When an individual Sb atom on the (100) surface of Ni is calculated with RPBE, the nearest Ni neighbor distance in the transition-state geometry of the most favorable hop is 2.42 Å, the saddle-point height over the outermost atom of the clean surface, lowest-energy hopping path is 1.99 Å, the atoms-in-molecules (AIM) charge at the saddle point of the minimum-barrier hop is 0.19 e and the magnitude of the adatom's Hirshfeld spin moment at the transition state of the lowest-barrier hop is 0.01 μB.
When the W monomer on Cu(111) with a quarter of the first-layer atoms replaced by Ni is calculated with r2SCAN+rVV10 (remark: the added element's arrangement is assumed), the closest Ni separation at the energetically most favourable adsorption site is 2.19 Å, the h_ad at the global-minimum site (zero at the clean surface's outermost atom) is 1.74 Å, the net atomic charge from Bader analysis at the most stable site is 0.34 e and the adatom local spin magnetic moment, magnitude, by Hirshfeld analysis at the energetically most favorable site is 2.72 μB.
We ran PBEsol on a single Co adatom on two layers of pseudomorphic Ni on Ru(0001) (remark: it's partly embedded in the top layer; the added element's arrangement is assumed) and found that its closest Ni separation at the energetically most favourable adsorption site is 2.19 Å, its h_ad at the global-minimum site (zero at the clean surface's outermost atom) is 0.63 Å, its net atomic charge from Bader analysis at the most stable site is 0.11 e and its adatom local spin magnetic moment, magnitude, by Hirshfeld analysis at the energetically most favorable site is 1.94 μB.